Computed values

product complex of the gas-phase ligand exchange Sc(N(CH3)2)3 + AlH3 → ScH(N(CH3)2)2 + AlH2(N(CH3)2), calculated as a singlet / ωB97X-D3(BJ) / r_Sc–N (bond cleaved in the reaction): 2.18 Å / Mayer bond order for the scandium–nitrogen bond that undergoes cleavage in the reaction: 0.48 / r_Al–H (bond cleaved in the reaction): 4.38 Å / Mayer bond order for the aluminum–hydrogen bond that undergoes cleavage in the reaction: 0.00 / Sc-H bond distance (bond that forms during the reaction): 1.86 Å / Mayer bond index of the Sc-H bond that the reaction creates: 0.99